{"compound": "amorphous InGaZnO4 of low density (5.53 g/cm³)", "system": "O atom (bonded to 2 In and 1 Zn; to 3 In and 1 Zn without the defect; 2.65 Å from the defect) at an O vacancy (charge +2; the missing O was bonded to 2 In and 1 Ga; nearest metals In at 2.2 Å, Ga at 2.3 Å, In at 2.4 Å, In at 3.3 Å and Ga at 3.6 Å)", "method": "r2SCAN", "remark": "not checked against measurements; a learned potential made the glass; without the cell's charged background, about 0.2 eV higher per unit of positive charge; with the core hole its sign may differ", "initial-state O 1s binding energy relative to the average for oxygen in the defect-free film [eV]": 0.30, "initial-state oxygen 1s core-electron binding energy minus that of the same atom without the defect [eV]": 0.56}